Computed values

According to r2SCAN+rVV10 on rescaled r2SCAN geometries, a neutral vacancy on the nitrogen sublattice in niobium nitride [P-6m2, No. 187] (with pure nitrogen as the reservoir for the removed atom) (remark: not checked against measurements) has a formation enthalpy of 4.84 eV.

According to r2SCAN+rVV10 on rescaled r2SCAN geometries, a neutral vacancy on the tungsten sublattice in tungsten mononitride [Pm-3m, No. 221] (with pure tungsten as the reservoir for the removed atom) (remark: not checked against measurements) has a formation enthalpy of 4.27 eV.

Measurements on W (Im-3m) find a vacancy formation energy of 4 eV (positron annihilation). At the PBEsol on rescaled r2SCAN geometries level, a neutral monovacancy in tungsten [Im-3m, No. 229] (remark: not checked against measurements) shows a formation enthalpy of 3.41 eV.

Experimentally, Hf (α (hcp), P63/mmc) has a vacancy formation energy of 2.45 eV. At the RPBE on rescaled r2SCAN geometries level, a neutral monovacancy in hafnium [P63/mmc, No. 194] (remark: not checked against measurements) shows a formation enthalpy of 2.25 eV.

According to PBEsol on rescaled r2SCAN geometries, a neutral vacancy on the boron sublattice in zirconium diboride [P6/mmm, No. 191] (with pure boron as the reservoir for the removed atom) (remark: not checked against measurements) has a formation enthalpy of 3.37 eV.

At the PBEsol on rescaled r2SCAN geometries level, a neutral vacancy on the nickel sublattice in trinickel silicide [Pm-3m, No. 221] (with pure nickel as the reservoir for the removed atom) (remark: not checked against measurements) shows a formation enthalpy of 1.72 eV.

At the r2SCAN+rVV10 on rescaled r2SCAN geometries level, a neutral Co vacancy in CoSi [P213] (removed Co referred to the pure element) (remark: not checked against measurements) shows a formation enthalpy of 1.32 eV.

According to RPBE on rescaled r2SCAN geometries, a neutral N vacancy in TiN [Fm-3m] (removed N referred to the pure element) (remark: not checked against measurements) has a formation enthalpy of 2.11 eV.

At the RPBE on rescaled r2SCAN geometries level, a neutral vacancy on the aluminum sublattice in TiAlN2 [I41/amd, No. 141] (after reconstruction, one Ti atom transferred from its own sublattice to the Al sublattice, pure aluminum as the reference for the removed Al) (remark: not checked against measurements) shows a formation enthalpy of 0.77 eV.

At the PBEsol on rescaled r2SCAN geometries level, a neutral vacancy on the carbon sublattice in ditungsten carbide [P-31m, No. 162] (lowest-energy C site, referenced to elemental C) (remark: not checked against measurements) shows a formation enthalpy of 0.18 eV.

According to r²SCAN, a neutral vacancy on the silicon sublattice in pentatitanium trisilicide [P63/mcm, No. 193] (with pure silicon as the reservoir for the removed atom) (remark: not checked against measurements) has a formation enthalpy of 4.09 eV.

In the lab, Rh (Fm-3m) shows a vacancy formation energy of 1.71 eV. According to r²SCAN, a neutral monovacancy in rhodium [Fm-3m, No. 225] (remark: not checked against measurements) has a formation enthalpy of 1.81 eV.

According to PBEsol on rescaled r2SCAN geometries, a neutral vacancy on the carbon sublattice in niobium carbide [Fm-3m, No. 225] (with pure carbon as the reservoir for the removed atom) (remark: not checked against measurements; the defect's cell may have distorted, which slightly raises its energy) has a formation enthalpy of 0.14 eV.

At the RPBE on rescaled r2SCAN geometries level, a neutral vacancy on the titanium sublattice in RuTi [Pm-3m, No. 221] (with pure titanium as the reservoir for the removed atom) (remark: not checked against measurements) shows a formation enthalpy of 3.35 eV.

According to r²SCAN, a neutral vacancy on the silicon sublattice in zirconium disilicide [Cmcm, No. 63] (lowest-energy Si site, referenced to elemental Si) (remark: not checked against measurements) has a formation enthalpy of 0.84 eV.

At the RPBE on rescaled r2SCAN geometries level, a neutral vacancy on the nickel sublattice in trinickel aluminide [Pm-3m, No. 221] (with pure nickel as the reservoir for the removed atom) (remark: not checked against measurements; run without spin, though r2SCAN would give the crystal moments) shows a formation enthalpy of 1.50 eV.

According to r²SCAN, a neutral Al vacancy in Ta2AlC [P63/mmc] (removed Al referred to the pure element) (remark: not checked against measurements) has a formation enthalpy of 2.89 eV.

In experiments on Fe (bcc, Im-3m), the vacancy formation energy is 1.54 eV (paramagnetic). At the PBEsol on rescaled RPBE geometries level, a neutral Fe vacancy in Fe [Im-3m] (ferromagnetic) (remark: not checked against measurements) shows a formation enthalpy of 2.44 eV.

At the RPBE on rescaled r2SCAN geometries level, a neutral vacancy on the silicon sublattice in rhodium silicide [Pnma, No. 62] (with pure silicon as the reservoir for the removed atom) (remark: not checked against measurements) shows a formation enthalpy of 2.77 eV.

At the r2SCAN+rVV10 on rescaled r2SCAN geometries level, a neutral V vacancy in V2N [P-31m] (removed V referred to the pure element) (remark: not checked against measurements) shows a formation enthalpy of 2.87 eV.

At the RPBE on rescaled r2SCAN geometries level, a neutral monovacancy in ruthenium [P63/mmc, No. 194] (remark: not checked against measurements) shows a formation enthalpy of 2.64 eV.

According to PBEsol on rescaled r2SCAN geometries, a neutral vacancy on the aluminum sublattice in Ti2AlN [P63/mmc, No. 194] (with pure aluminum as the reservoir for the removed atom) (remark: not checked against measurements) has a formation enthalpy of 3.18 eV.

At the RPBE on rescaled r2SCAN geometries level, a neutral Ru vacancy in Ru2Al3 [I4/mmm] (removed Ru referred to the pure element) (remark: not checked against measurements) shows a formation enthalpy of 2.34 eV.

According to r2SCAN+rVV10 on rescaled r2SCAN geometries, a neutral vacancy on the silicon sublattice in nickel monosilicide [Pnma, No. 62] (with pure silicon as the reservoir for the removed atom) (remark: not checked against measurements) has a formation enthalpy of 1.82 eV.

At the RPBE on rescaled r2SCAN geometries level, a neutral vacancy on the gold sublattice in purple plague [Fm-3m, No. 225] (with pure gold as the reservoir for the removed atom) (remark: not checked against measurements) shows a formation enthalpy of 2.63 eV.

At the PBEsol on rescaled r2SCAN geometries level, a neutral vacancy on the ruthenium sublattice in ruthenium aluminide [Pm-3m, No. 221] (with pure ruthenium as the reservoir for the removed atom) (remark: not checked against measurements) shows a formation enthalpy of 1.77 eV.

At the r²SCAN level, a neutral Sc vacancy in ScAl [Pm-3m] (removed Sc referred to the pure element) (remark: not checked against measurements) shows a formation enthalpy of 1.27 eV.

At the RPBE on rescaled r2SCAN geometries level, a neutral vacancy on the aluminum sublattice in Mo3Al [Pm-3n, No. 223] (with pure aluminum as the reservoir for the removed atom) (remark: not checked against measurements) shows a formation enthalpy of 3.52 eV.

According to PBEsol on rescaled r2SCAN geometries, a neutral vacancy on the carbon sublattice in Ti2AlC [P63/mmc, No. 194] (with pure carbon as the reservoir for the removed atom) (remark: not checked against measurements) has a formation enthalpy of 3.17 eV.

According to PBEsol on rescaled r2SCAN geometries, a neutral vacancy on the ruthenium sublattice in ruthenium dioxide [P42/mnm, No. 136] (with pure ruthenium as the reservoir for the removed atom) (remark: not checked against measurements; run without spin, though r2SCAN would give the crystal moments) has a formation enthalpy of 3.07 eV.

In experiments on Mo (bcc, Im-3m), the vacancy formation energy is 3.1 eV. At the r²SCAN level, a neutral monovacancy in molybdenum [Im-3m, No. 229] (remark: not checked against measurements) shows a formation enthalpy of 3.09 eV.

According to r²SCAN, a neutral Ta vacancy in TaB2 [P6/mmm] (removed Ta referred to the pure element) (remark: not checked against measurements; the real crystal is probably full of vacancies, unlike this ideal one) has a formation enthalpy of 0.06 eV.